First-principles data

Q: What does HSE06 give for Sc substituting for Ni at the NiSi₀.₅Ge₀.₅(010)/Si₀.₅Ge₀.₅(001) interface (incorporated dose: 1.62x10^14 at/cm2) (remark: another sort of site lies lower; a lone dopant may differ; an idealized interface; the same calculation in r2SCAN failed its lab check)?
A: The electron barrier height is 0.56 eV and the barrier height for hole injection from the contact is 0.36 eV.

Task: estimate the r²SCAN+rVV10 with HSE06 band edges result for Al3Sc(111) on CaF2(111) (fluorite structure).
Answer: electron barrier height 2.82 eV

Q: What does r²SCAN+rVV10 with HSE06 band edges give for CsCl-type NdCd (110) deposited on monoclinic Y₂Si₂O₇ (110) (remark: this method failed a lab check: a barrier's change between two metals on one substrate; 4f levels left out)?
A: The electron barrier height is 1.57 eV and the hole barrier height is 5.05 eV.

Task: estimate the r²SCAN with HSE06 band edges result for Ti2Pd on Ge(111) (remark: this method failed its lab check).
Answer: electron barrier height 0.52 eV and hole barrier height 0.13 eV

Task: estimate the r²SCAN with HSE06 band edges result for TiGe2 on AlGaN2(000-1) (remark: this method failed its lab check).
Answer: electron barrier height 1.44 eV and hole barrier height 2.75 eV

Task: estimate the r²SCAN+rVV10 with HSE06 band edges result for Fm-3m HoS(100) on I-42d CuBS2(110) (remark: this method failed a lab check: a barrier's change between two metals on one substrate; 4f levels left out).
Answer: electron barrier height 1.11 eV and hole barrier height 1.62 eV

Task: estimate the r²SCAN+rVV10 with HSE06 band edges result for R-3m PdCoO2(01-12) on Ibam SiSe2(010) (remark: this method failed a lab check: a barrier's change between two metals on one substrate).
Answer: electron barrier height 0.65 eV and hole barrier height 2.00 eV

Q: What does r²SCAN with HSE06 band edges give for the interface between Zr₂Rh and diamond (110) (remark: this method failed its lab check)?
A: The electron barrier height is 4.29 eV and the hole barrier height is 1.01 eV.